Computed values

Calculations on HfK2H6 in P-62m (+1% biaxial strain parallel to (0001)) with PBEsol yield an E_strain of 0.685 meV per atom and a mean in-plane stress σ∥ (positive = tensile) of 0.880 GPa.
Calculations on TiRuFeGe in F-43m (+1.5% uniaxial strain along [001]) with PBEsol yield an E_strain of 2.807 meV per atom and a σ (uniaxial, tension positive) of 4.616 GPa.
Calculations on Rb2TeO3 in P321 (+1.5% biaxial strain in the (0001) plane) with optB86b-vdW yield an E_strain of 1.548 meV per atom and a mean in-plane stress σ∥ (positive = tensile) of 0.863 GPa.
With r²SCAN+rVV10, we obtain for GeO2 in Pna21 (under uniaxial strain of -0.5% in the [100] direction) an E_strain of 0.049 meV per atom and a σ (uniaxial, tension positive) of -0.210 GPa.
With r2SCAN, we obtain for Al3PAsSb in P3m1 (biaxially strained by +2.4% in the (11-20) plane, cell otherwise fixed) an E_strain of 14.45 meV per atom and a mean in-plane stress σ∥ (positive = tensile) of 3.815 GPa.
Calculations on GaO in Imm2 (under uniaxial strain of -1% in the [010] direction) with PBEsol yield an E_strain of 0.444 meV per atom and a σ (uniaxial, tension positive) of -0.927 GPa.
Calculations on rhombohedral perovskite NbKO3 (+3% [11-20]/[1-100] shear strain) with r2SCAN yield an E_strain of 2.685 meV per atom and a shear component of the stress tensor of 2.212 GPa.
Calculations on InS in Pnnm (+0.8% biaxial strain parallel to (001)) with PET-MAD-S 1.6+D3(BJ) (machine-learned potential) yield an E_strain of 0.954 meV per atom and a mean in-plane stress σ∥ (positive = tensile) of 0.784 GPa.
With r2SCAN, we obtain for Al2Se3 in Cc (+2% biaxial strain parallel to (001)) an E_strain of 3.815 meV per atom and a mean in-plane stress σ∥ (positive = tensile) of 1.136 GPa.
Calculations on Si in Ia-3 (-0.8% biaxial strain parallel to (001)) with SCAN yield an E_strain of 1.704 meV per atom and a mean in-plane stress σ∥ (positive = tensile) of -1.843 GPa.
With PET-OMAD-S (machine-learned potential), we obtain for AlN (under uniaxial strain of +1% in the [0001] direction) an E_strain of 1.036 meV per atom and a σ (uniaxial, tension positive) of 3.252 GPa.
With PET-MAD-S 1.6 (machine-learned potential), we obtain for TiSiO4 in Cmmm (+4.5% shear strain between [010] and [001]) an E_strain of 7.515 meV per atom and a shear component of the stress tensor of 5.923 GPa.